[r²SCAN on HSE06 geometries] monoclinic hafnium dioxide, complex of substitutional S on the O site and an O vacancy, charge -1, spin 1/2, on the O site with 3 Hf at a mean 2.08 Å and the O site with 3 Hf at a mean 2.08 Å, about C1 symmetry, nucleus: Hf with 7 O at 2.07 to 2.26 Å, 3.09 Å from the atom with the most spin (remark: hardly checked against measurements for such a metal; this charge is never the stable one; the orbital term is left out, and may be large; the isotropic part lacks core polarization): ¹⁷⁷Hf Fermi contact hyperfine interaction = -21.3 MHz, ¹⁷⁷Hf dipolar HFC A_dip (A∥ = A_iso + 2A_dip) = 5.93 MHz